We ran HSE06 on Li2CdHfS4 in Pmn21 and found that its computed energy gap is 3.88 eV.

When Nb5W2Re2Sn in R-3m, rhombohedral is calculated with r²SCAN, the computed energy gap is 0.00 eV.

We ran r2SCAN+D4 on PtTeCl in C2/m, monoclinic and found that its crystallographic density Dx is 7.05 g/cm3 and its E_compound − E_competing phases is 114 meV per atom.

When behierite (TaBO4) is calculated with HSE06, the computed direct gap Eg^dir is 5.29 eV.

When TlAlS2 in I4/mcm, tetragonal is calculated with r2SCAN+rVV10, the V/N is 23.2 A^3/atom.

We ran r2SCAN+rVV10 on U2PdSb4 in P-4m2, tetragonal and found that its crystallographic density Dx is 9.85 g/cm3, its E_compound − E_competing phases is -12 meV per atom, its atomisation energy per atom is 4.55 eV per atom and its DOS at the Fermi level is 0.46 per eV per atom.

We ran r2SCAN+D3 on alpha-ZrNI and found that its total magnetic moment per atom is 0.00 μB/atom.

When NaBeAlF6 in P-31c, trigonal is calculated with r²SCAN, the V/N is 10.5 A^3/atom.

When Rb3CoO3I in P63/m, hexagonal is calculated with r2SCAN+U+rVV10, the E_form is -1.45 eV per atom.

When CuAc2O4 in I4/mmm, tetragonal (double counting: following, kelvin: 600) is calculated with PBEsol+DMFT at 600 K, paramagnetic, the long-time μ_loc (DMFT) is 0.8 μ_B and the maximum root-mean-square z component of the instantaneous local moment in DMFT is 0.93 μ_B.

We ran r²SCAN on Ra2HfO4 in I4/mmm, tetragonal and found that its crystallographic density Dx is 9.33 g/cm3, its E_compound − E_competing phases is -14 meV per atom and its atomisation energy per atom is 6.25 eV per atom.

When La3As2O7Br in P42/mnm is calculated with DD-r2SCANH with spin-orbit coupling, the bandgap difference (lowest direct − fundamental, DD-r2SCANH) is 0.00 eV.